r2SCAN+D4 predicts that PSOF7 (P1) has a crystallographic density Dx of 2.43 g/cm^3 and a decomposition energy (negative if stable) of 20 meV atom⁻¹. r2SCAN+rVV10 gives tetragonal SnF2 a crystallographic density Dx of 5.00 g/cm^3, a decomposition energy (negative if stable) of 9 meV atom⁻¹ and a cohesive energy of the solid of 4.18 eV atom⁻¹. When SnF2 (C2/c) is measured, the cohesive energy is 3.81 eV per atom (heats of formation). When SnF2 (monoclinic, C2/c) is measured, the density is 4.875 g/cm³ (single crystal, 293 K, X-ray). PBE gives Hf2Ir2Sn (P3m1) a crystallographic density Dx of 14.30 g/cm^3, a decomposition energy (negative if stable) of 27 meV atom⁻¹ and a cohesive energy of the solid of 6.90 eV atom⁻¹. r2SCAN gives H3PO4 (R3) a crystallographic density Dx of 1.86 g/cm^3, a decomposition energy (negative if stable) of 9 meV atom⁻¹ and a cohesive energy of the solid of 4.32 eV atom⁻¹. Experimentally, H3PO4 (P21/c) has a cohesive energy of 3243.3 kJ/mol (enthalpy of atomisation at 298.15 K). Experimentally, H3PO4 (monoclinic, P21/c) has a density of 2 g/cm³ (single crystal, 298 K, X-ray lattice constants). r2SCAN+rVV10 gives Cs2PuCl6 (P-3m1) a crystallographic density Dx of 4.24 g/cm^3, a decomposition energy (negative if stable) of -119 meV atom⁻¹ and a cohesive energy of the solid of 3.81 eV atom⁻¹. r2SCAN predicts that Y3V2N6 (I4/mmm) has a crystallographic density Dx of 5.60 g/cm^3, a decomposition energy (negative if stable) of -12 meV atom⁻¹, a cohesive energy of the solid of 6.16 eV atom⁻¹ and an electronic density of states at the Fermi level N(EF) of 0.21 per eV per atom. r2SCAN gives Rb2Mn3S4 (Fmmm) a crystallographic density Dx of 3.31 g/cm^3, a decomposition energy (negative if stable) of 297 meV atom⁻¹ and a cohesive energy of the solid of 3.57 eV atom⁻¹. In experiments on Rb2Mn3S4 (orthorhombic, Cs2Mn3S4 type, Ibam), the density is 3.37 g/cm³ (single crystal, pycnometry). r2SCAN predicts that BaSrYPaO6 (R3) has a crystallographic density Dx of 6.52 g/cm^3, a decomposition energy (negative if stable) of 17 meV atom⁻¹ and a cohesive energy of the solid of 6.77 eV atom⁻¹. r2SCAN predicts that Er7Si2Po2 (Imm2) has a crystallographic density Dx of 9.19 g/cm^3, a decomposition energy (negative if stable) of 58 meV atom⁻¹ and an electronic density of states at the Fermi level N(EF) of 0.51 per eV per atom. r2SCAN+rVV10 predicts that SrNi2F6 (P-31m) has a crystallographic density Dx of 4.32 g/cm^3, a decomposition energy (negative if stable) of 24 meV atom⁻¹ and a cohesive energy of the solid of 4.82 eV atom⁻¹. r2SCAN predicts that BaIClF (I4/mmm) has a crystallographic density Dx of 3.88 g/cm^3, a decomposition energy (negative if stable) of 90 meV atom⁻¹ and a cohesive energy of the solid of 4.00 eV atom⁻¹. r2SCAN gives Li3AlH6 (R-3) a crystallographic density Dx of 1.03 g/cm^3, a decomposition energy (negative if stable) of -31 meV atom⁻¹ and a cohesive energy of the solid of 2.57 eV atom⁻¹. When it is measured, the density is 1.02 g/cm³.